DFT results

Crystal; System; Theory; Remark; Result
the first transition state in the aqueous cleavage of the Zr-O bond of Zr(OH)3-OZr(OH)3 (a cluster model of ZrO2) by HCl; "3 further explicit waters, etchant at 1 mol/L, its parts already together, a path on which the metal first binds the new group; at this point: Zr-Cl forms"; ωB97M-V/SMD//B3LYP-D4; -; "Zr-O Wiberg bond order (bond to the leaving group) 0.51; IAO charge on the central Zr atom 1.76 e; partial charge on the leaving oxygen from intrinsic atomic orbital analysis -0.82 e; WBI(Zr–Cl, forming) 0.13"
Br⁺ formation from SiBr⁺ by Si loss in the gas phase; -; ωB97M-V//ωB97X-D3(BJ); not checked against measurements; dissociation energy at 0 K 8.34 eV
Ru(0001), with a quarter layer of O in hcp hollows (2×2); "C atom (in C7H9; bonded to 3 C, and to Ru of the surface) of the adsorbed product of the step Ru(EtCp)2 → Ru(EtCp)* + EtCp*, coverage 0.99 per nm²"; r²SCAN ΔSCF on r²SCAN+rVV10 geometries; "its lab check passed, but had no case like this; the product may have lower forms"; binding energy Eb of the carbon 1s level with respect to the Fermi energy after calibration to one experimental line 284.30 eV
product complex of the gas-phase ligand exchange Ir(EtCp)(chd) + Al(CH3)3 → Ir(CH3)(chd) + Al(EtCp)(CH3)2; "singlet; chd: 1,3-cyclohexadiene"; ωB97M-V//ωB97X-D3(BJ); not checked against measurements; enthalpy relative to the separated reactants at 298 K 35.0 kJ/mol